{"formula": "SrAgBi", "sg": "No. 109", "xc": "r2SCAN", "energy of formation [eV/atom]": -0.63}
{"formula": "NaHgTe", "sg": "C2/m", "xc": "r2SCAN", "static permittivity": 11.3}
{"formula": "LiZrPtIn", "sg": "F-43m", "xc": "WC", "hole mass (harmonic mean over directions) [m_e]": 0.741}
{"formula": "HfTiNbC3", "sg": "No. 107", "xc": "PBEsol", "volume [Å³/atom]": 11.1}
{"formula": "CaHfSb2", "sg": "No. 160", "xc": "AM05", "elastic Debye temperature [K]": 217.3}
{"formula": "Ba2CuO3", "sg": "No. 71", "xc": "r2SCAN", "remark": "doubtful: two programs disagree under PBEsol", "lattice constant c [Å]": 13.07}
{"formula": "Sr2AuN", "sg": "No. 166", "xc": "PET-OMat-S (machine-learned potential)", "shear modulus (Hill average) [GPa]": 21.25, "Young's modulus (Hill average) [GPa]": 54.39, "elastic constant C11 [GPa]": 69.08, "elastic constant C12 [GPa]": 25.20, "elastic constant C13 [GPa]": 28.06, "elastic constant C33 [GPa]": 69.92}
{"formula": "MnCo4Al2In", "sg": "No. 47", "xc": "WC", "density of states within about 0.2 eV of the Fermi level [states/eV per atom]": 0.551, "spin polarisation near the Fermi level [%]": 49.34, "largest spin moment on one atom [μB]": 2.633}
{"formula": "ScGaAl2N4", "sg": "P2/m", "xc": "WC", "mean electron mass [m_e]": 0.30}
{"formula": "Al2SiS", "sg": "No. 122", "case": "-2% uniaxial deformation along [100]", "xc": "PBEsol", "volume [Å³/atom]": 21.4}
{"formula": "Sr2Au2NiO2Se2", "sg": "I4/mmm", "xc": "MS-PBEl", "remark": "doubtful", "largest spin moment on one atom [μB]": 1.261}
{"formula": "SnBiSe3", "sg": "No. 148", "xc": "rVV10", "shear modulus (Hill average) [GPa]": 13.95, "Young's modulus (Hill average) [GPa]": 36.36, "elastic constant C11 [GPa]": 66.17, "elastic constant C12 [GPa]": 23.41, "elastic constant C13 [GPa]": 18.80, "elastic constant C33 [GPa]": 36.41}
{"formula": "Na3TaSSe3", "sg": "No. 160", "xc": "sX-LDA", "theoretical band gap [eV]": 3.23}
{"formula": "Cu3Al", "sg": "Imm2", "case": "on the lattice of Ag3Al", "xc": "SOGGA", "density of states within about 0.2 eV of the Fermi level [states/eV per atom]": 0.355, "mean Fermi velocity [10⁵ m/s]": 8.439}
{"formula": "YTeF", "sg": "No. 186", "case": "same cell size and shape as YSeF", "xc": "PBEsol", "static permittivity": 13.0}
{"formula": "Pt8Cu", "sg": "No. 139", "xc": "r2SCAN", "volume [Å³/atom]": 14.9}